* intermetallic CaMgZn [Amm2]: DFT (r2SCAN) density 3.04 g/cm³, energy above competing phases 41 meV/atom, cohesive energy 1.94 eV/atom, states at Fermi level 0.55 per eV per atom
* calcium gold nitride Ca3AuN [Pnma]: DFT (r2SCAN) density 4.96 g/cm³, energy above competing phases 30 meV/atom, cohesive energy 3.74 eV/atom, states at Fermi level 0.53 per eV per atom
* Fe15Pt40Bi [P1]: DFT (r2SCAN) density 17.63 g/cm³, energy above competing phases 95 meV/atom, cohesive energy 5.56 eV/atom, states at Fermi level 0.63 per eV per atom
* CdCu2SiSeS3 [Cm]: DFT (r2SCAN) density 4.63 g/cm³, energy above competing phases 14 meV/atom, cohesive energy 3.71 eV/atom